{"compound": "dried a-SiO₂ with strained, exposed Si sites and 1.4 free OH/nm²", "system": "reaction O-H* + HfCl4 → O-HfCl3* + HCl at a full inhibitor layer of (dimethylamino)trimethylsilane (bound by SiMe3(NMe2) → SiC3H9* + C2H6N*; 0.7 per nm²), 1.45 nm² cell, gas at 10 Pa", "method": "transition-state theory on HSE06-D3(BJ)//r²SCAN+rVV10", "remark": "not checked against measurements; one patch of a glass that a learned potential made; the slab has a lower form; with estimated vibrations", "log10 of the net rate per site in s⁻¹, ignoring competing reactions (150 °C)": 4.0, "log10 of the net rate per site in s⁻¹, ignoring competing reactions (250 °C)": 3.5, "log10 of the net rate per site in s⁻¹, ignoring competing reactions (350 °C)": 3.0}
{"compound": "Si(100)-(2×1), with one Cl on each dimer atom", "system": "Si3H8 adsorbed, 1.18 nm² cell", "method": "transition-state theory on HSE06-D3(BJ)//r²SCAN+rVV10", "remark": "not checked against measurements", "log10 of the rate constant of molecular desorption in s⁻¹ (150 °C)": 12.5}